MoSe3TeW in No. 156, Se-site I (site 6 of 6), 16.7% I-doped by HSE06 => calculated energy separation between the highest filled and lowest empty states 0.000 eV
β-Ge3N4 in P63/m, neutral N vacancy (site 2 of 2), 28-atom cell, N-rich by MACE-MPA-0 (machine-learned potential) => E_form 1.94 eV
Cl3Cr, Cr-site Mg in a sheet, substituted fraction x = 1/8 by PBE => length of lattice vector a 6.080 Å, thickness d from the bottommost to the topmost atom 2.797 Å, average distance from the dopant site to its 6 nearest neighbors 2.492 Å, change in the in-plane area per atom 1.206 %
Al in No. 225, (111) surface, 7.0 Å thick layer by PBE => surface formation energy 0.78 J/m^2 [observed: Al (Fm-3m): mean surface energy 1.1 J/m² (300 K, approximate)]
ScTaS6 in Pm by LDA => calculated band-gap energy 0.00 eV
AlGa3N8Sc4 in No. 8 by PET-MAD-S 1.6+D3(BJ) (machine-learned potential) => shear modulus (VRH average) 146.3 GPa, modulus of elasticity (Hill average) 364.6 GPa, frequency of the highest optical mode at Γ in the computed cell 729.9 1/cm, Poisson's ratio (Voigt–Reuss–Hill average) 0.246, longitudinal acoustic velocity (polycrystalline average) 8.926 km s⁻¹, transverse acoustic velocity v_T in polycrystalline form 5.181 km s⁻¹
Nb2ScSe12Y, nanosheet by PBEsol => DOS near E_F (about ±0.4 eV) 0.290 states/eV per atom, alloy formation energy referenced to the corresponding YNbSe6 and ScNbSe6 sheets 1.612 meV per atom
MoSe4W in No. 164, Se-site Bi (site 2 of 4), 12.5% Bi-doped by PBE+D3(BJ) => length of lattice vector a 3.278 Å, cell length c 26.31 Å, average distance from the dopant site to its 3 nearest neighbors 2.957 Å, volume change per atom 3.065 %